First-principles data

[r²SCAN] Sr2AgSn5 (I4mm), Ge substituting for Sn (8-fold site), 1 in 20: electronic density of states near the Fermi level (within about 0.4 eV) = 0.374 states/eV per atom
[LDA] ZnCaGe (P-6m2): electronic density of states near the Fermi level (within about 0.4 eV) = 0.280 states/eV per atom
[vdW-DF-cx] InNi5P (P4/mmm): electronic density of states near the Fermi level (within about 0.4 eV) = 0.429 states/eV per atom
[MS1] CeNi2Al3 (P6/mmm), K substituting for Ce, 1 in 6 (remark: doubtful: the result may have an error that comes from the set-up or the analysis): electronic density of states near the Fermi level (within about 0.4 eV) = 1.146 states/eV per atom
[optPBE-vdW] GaInNAs (Pmm2), neutral Ga self-interstitial, periodic cell with 32 atoms: electronic density of states near the Fermi level (within about 0.4 eV) = 0.161 states/eV per atom
[GAM] γ-Ti3O5 (C2/c), Ru substituting for Ti (site 2 of 2), 1 in 12: electronic density of states near the Fermi level (within about 0.4 eV) = 0.565 states/eV per atom, spin polarisation near the Fermi level = 65.67 %, total spin magnetic moment of the cell = 5.939 μB, maximum spin magnetic moment on a single atom = 0.635 μB
[GGA-PBEsol] In3Y9N2 (P-3m1), Pb substitutional on In (site 2 of 2), substituted fraction x = 1/6: electronic density of states near the Fermi level (within about 0.4 eV) = 0.700 states/eV per atom
[TM] BiIn2Se4 (Imma): electronic density of states near the Fermi level (within about 0.4 eV) = 0.263 states/eV per atom
[OFR2] TiHfN2 (I4_1/amd), neutral Hf-site vacancy, periodic cell with 32 atoms: electronic density of states near the Fermi level (within about 0.4 eV) = 0.378 states/eV per atom
[r²SCAN] Sc3N2 (R-3m), C substituting for N, 1 in 14: electronic density of states near the Fermi level (within about 0.4 eV) = 0.553 states/eV per atom
[LDA] Mo4V5 (I4/mmm): electronic density of states near the Fermi level (within about 0.4 eV) = 0.948 states/eV per atom
[LDA] Zn2Sn2SrBaSb4 (Cm): electronic density of states near the Fermi level (within about 0.4 eV) = 0.187 states/eV per atom, mixing enthalpy with respect to Cmc21 BaSnZnSb2 and Cmc21 SrSnZnSb2 = 3.796 meV/atom